| Formula | Space group | Theory | Remark | Result |
|---|---|---|---|---|
| NbCuZn | Cmcm | DFT-HSE06 | - | volume per atom 14.6 Å³/atom |
| Ga3BP4 | P-4m2 | DFT-PBEsol | without LO-TO splitting | highest-frequency Γ mode without LO–TO splitting 635 cm-1 |